AgCuSe3 (C2/c) by DFT-r2SCAN -> density ρ 5.99 g/cm³, decomposition energy (negative if stable) 112 meV/atom, cohesion energy 2.89 eV atom⁻¹, density of states at the Fermi energy 0.39 per eV per atom
BaWSe4 (Pnma) by r2SCAN+rVV10 -> density ρ 5.66 g/cm³, decomposition energy (negative if stable) 138 meV/atom, cohesion energy 4.56 eV atom⁻¹
Mg3Sb2As4 (Cm) by r2SCAN+rVV10 -> density ρ 4.91 g/cm³, decomposition energy (negative if stable) 34 meV/atom, cohesion energy 3.00 eV atom⁻¹, density of states at the Fermi energy 0.04 per eV per atom
Ti2TaS5 (P6_3/mmc) by r2SCAN+rVV10 -> density ρ 4.84 g/cm³, decomposition energy (negative if stable) 97 meV/atom, cohesion energy 5.61 eV atom⁻¹, density of states at the Fermi energy 0.45 per eV per atom
SrSn2Se5 (C2/m) by DFT-r2SCAN -> density ρ 5.15 g/cm³, decomposition energy (negative if stable) 39 meV/atom, cohesion energy 3.49 eV atom⁻¹
Ca2MgO3 (P-3m1) by DFT-r2SCAN -> density ρ 3.45 g/cm³, decomposition energy (negative if stable) 80 meV/atom, cohesion energy 5.46 eV atom⁻¹
Al3RhO6 (R3) by DFT-r2SCAN -> density ρ 5.14 g/cm³, decomposition energy (negative if stable) 51 meV/atom, cohesion energy 5.99 eV atom⁻¹
Li26AgBi9 (P31m) by r2SCAN+rVV10 -> density ρ 5.37 g/cm³, decomposition energy (negative if stable) 5 meV/atom, cohesion energy 2.49 eV atom⁻¹